DFT results

## ZnMgSiO4 (Imma, no. 74)
MACE-MPA-0 (machine-learned potential) results
shear modulus (Hill average): 87.67 GPa
Young's modulus (Hill average): 224.0 GPa
highest zone-centre vibration of the computed cell: 775.1 cm⁻¹

## SnSi3O8 (Cmmm, no. 65)
GGA-PBEsol results
calculated band gap: 3.33 eV

## AlYSc2Si4O14 (C2, no. 5)
GGA-PBE results
highest zone-centre vibration of the computed cell: 1071 cm⁻¹

## niobium tungsten sulfide (NbWS4) (Pm, no. 6), atomically thin sheet, 1L
rev-vdW-DF2 results
cleavage energy: 0.53 J/m²